When Hg3SnF6 [P-1] is calculated with DD-r2SCANH with spin-orbit coupling, the minimum direct energy gap less the fundamental gap with the dielectric-dependent hybrid DD-r²SCANH is 0.26 eV.
We ran DD-r2SCANH with spin-orbit coupling on TlBe2(BO3)F2 [R32] and found that its minimum direct energy gap less the fundamental gap with the dielectric-dependent hybrid DD-r²SCANH is 0.94 eV.
We ran DD-r2SCANH with spin-orbit coupling on Sc2Ge2O7 [Fd-3m] and found that its minimum direct energy gap less the fundamental gap with the dielectric-dependent hybrid DD-r²SCANH is 0.11 eV.
When AgPb<sub>2</sub>InS<sub>4</sub> (silver lead indium sulfide) [C2/m] is calculated with DD-r2SCANH with spin-orbit coupling, the minimum direct energy gap less the fundamental gap with the dielectric-dependent hybrid DD-r²SCANH is 0.42 eV.